* Ta2Pd9Te [P4/mmm]: r2SCAN interband ε<sub>2</sub> at 0.5 eV 49, interband ε<sub>2</sub> at 0.75 eV 29, interband ε<sub>2</sub> at 1 eV 25, interband ε<sub>2</sub> at 1.25 eV 28, interband ε<sub>2</sub> at 1.5 eV 36, interband ε<sub>2</sub> at 2 eV 30
* Pd<sub>5</sub>ZnSe [P4/mmm, No. 123]: r2SCAN unscreened plasma energy of the conduction electrons 2.97 eV, lowest bare plasma energy over all polarisations 2.60 eV, plasmonic FOM (−Re ε/Im ε) at 633 nm 0.44, solar absorptivity of the opaque material 35 %, visible light transmittance of a 10 nm film 21 %, width of the hyperbolic region 0.00 eV
* YPd<sub>2</sub>Au<sub>4</sub> [I4/mmm, No. 139]: r2SCAN D(E<sub>F</sub>) with spin-orbit interaction 0.48 per eV per atom
* BaSrAgAu [Amm2]: r2SCAN C<sub>11</sub> 50.3 GPa, C<sub>12</sub> 26.3 GPa, C<sub>13</sub> 25.1 GPa, C<sub>22</sub> 46.0 GPa, C<sub>23</sub> 20.3 GPa, C<sub>33</sub> 46.4 GPa
* NaBaGaS3 [Pnma]: HSE06 calculated smallest direct band-gap energy E<sub>g</sub>,dir 3.56 eV, calculated electronic band gap E<sub>g</sub> with SOC included 3.55 eV
* SrSc2Se4 [Pnma]: r2SCAN+rVV10 enthalpy of formation -2.12 eV/atom
* AgGa<sub>3</sub>Al [Pmma, No. 51]: r2SCAN interband ε<sub>2</sub> at 0.5 eV 178, interband ε<sub>2</sub> at 0.75 eV 102, interband ε<sub>2</sub> at 1 eV 78, interband ε<sub>2</sub> at 1.25 eV 58, interband ε<sub>2</sub> at 1.5 eV 47, interband ε<sub>2</sub> at 2 eV 29
* NbV<sub>8</sub>Mo<sub>3</sub> [P3m1, No. 156]: r2SCAN unscreened plasma energy of the conduction electrons 3.21 eV, lowest bare plasma energy over all polarisations 2.58 eV, ħω of the lowest plasmon 10.26 eV, solar absorptivity of the opaque material 38 %, visible light transmittance of a 10 nm film 11 %, width of the hyperbolic region 0.00 eV
* Mo<sub>2</sub>Ni<sub>5</sub>Pt<sub>5</sub> [C2/m, No. 12]: r2SCAN N_4d(E<sub>F</sub>) of Mo in states/(eV·Mo atom) 1.14, N_3d(E<sub>F</sub>) of Ni in states/(eV·Ni atom) 0.93, N_5d(E<sub>F</sub>) of Pt in states/(eV·Pt atom) 0.48
* rutile NiF2 [P42/mnm]: GW (G0W0@r2SCAN) calculated smallest direct band-gap energy E<sub>g</sub>,dir 6.60 eV, calculated electronic band gap E<sub>g</sub> with SOC included 6.50 eV, VBM quasiparticle weight Z 0.73, spectral weight of the quasiparticle peak at the CBM 0.71; vs experiment: band gap = 9.0 eV
* Sn3Bi2Sb6 [R-3m]: r2SCAN+rVV10 electronic DOS at the Fermi energy 0.20 per eV per atom
* RbPmMo<sub>2</sub>O<sub>8</sub> [P-3m1, No. 164]: r2SCAN m<sub>e</sub>* (∥ ab) 1.1 mₑ, electron m* (∥ c) 7.3 mₑ